First-principles data

| Compound | Symmetry | Theory | Remark | Result |
|---|---|---|---|---|
| PdNiGeSi | Pmc21 | DFT-PBEsol | - | bulk modulus B0 164 GPa |
| MgSc3In3HfO12 | C2 | DFT (LDA) | doubtful: it includes the strain energy of another functional's geometry | E_f -2.82 eV atom⁻¹ |